Compound & System & Theory & Length of the new Ga-As bond in the product [Å] & Length of the new C-Al bond in the product [Å] \\
\hline
unpassivated clean GaAs(110) surface & reaction Ga(CH3)3(g) → Ga(CH3)2* + CH3* (dissociative adsorption; Ga(CH3)2 goes to the As atom and CH3 to the Al atom) at two bonded surface atoms (bare Al and bare As), 1.35 nm² cell & r2SCAN+rVV10 & 2.43 & 1.96 \\